r2SCAN+rVV10 predicts that Hf₄HgC₃Bi₂ (P-3m1, No. 164) has a magnetic moment of 0.00 μB per atom.
r2SCAN meta-GGA predicts that ScRh₆P₄ (P-6, No. 174) has a magnetic moment of 0.00 μB per atom.
r2SCAN+rVV10 predicts that Ta₂CSe₂ (P-3m1, No. 164) has a magnetic moment of 0.00 μB per atom.
DFT (PBE) gives TiRe (Pm-3m) a magnetic moment of 0.00 μB per atom.